First-principles data

Ca4AuGa [P4/mmm, #123] | MACE-MPA-0 (machine-learned potential) | formation enthalpy: -0.5 eV/atom
SnCl4 [C2/c, #15], 3 GPa | HSE06+D3(BJ) | calculated lowest direct band-gap energy E_dir: 4.440 eV
SrZnSi [P63/mmc, #194] | r²SCAN+D4 | average DOS within approximately ±0.2 eV of the Fermi level: 0.175 states/eV per atom
Cs2NbOCl5 [I4mm, #107] | DFT-HSE06 | calculated Eg: 3.5 eV
MgHg2S3 [Cmc21, #36] | DFT-HSE06 | calculated Eg: 1.7 eV
In6AlAs6Sb [R3m, #160] | MACE-MPA-0 (machine-learned potential) | lowest q = 0 optical phonon frequency ν_opt (minus sign if imaginary): 22.45 cm^-1
BaTeF6 [C2/m] | DFT-HSE06 (remark: doubtful) | formation enthalpy: -2.8 eV/atom
MgCdIn [F-43m] | vdW-DF-cx | calculated Eg: 0.0 eV
Ti2Pt2InBi [I-42d] | DFT-r2SCAN | hole effective mass mh* harmonically averaged over directions: 0.707 mₑ | highest Γ-point phonon frequency of the simulation cell: 250.4 cm^-1
AgNa2YCl6 [R3, #146] | DFT (LDA) | V/N: 23 Å³ per atom
SrAg2GaSn [Imm2, #44] | DFT-PBEsol | lowest q = 0 optical phonon frequency ν_opt (minus sign if imaginary): 58.35 cm^-1 | electron-phonon coupling constant λ: 0.525 | mean free path le of conduction electrons at room temperature: 5.856 nm
ordered GaSb0.125P0.875 [F-43m, #216] | DFT (LDA) (remark: doubtful: it includes the strain energy of another functional's geometry) | alloy formation enthalpy from the F-43m parent compounds GaP and GaSb: 39.59 meV/atom
Al2NP [Pmn21, #31], 3 GPa | MS-B86bl | V/N: 15 Å³ per atom
wurtzite-derived Mg2SbN3 [Cmc21] | DD-r²SCANH+SOC | calculated Eg: 3.3 eV
Cu2TiTe3 [Imm2] | DFT (LDA) (remark: doubtful: it includes the strain energy of another functional's geometry) | formation enthalpy: -0.2 eV/atom
ordered Si0.25Ge0.75 [R3m, #160], +3% equibiaxial strain in (0001) | Tersoff (force field) | energy relative to the unstrained structure: 22.35 meV/atom | ⟨σ∥⟩ (tension positive): 5.177 GPa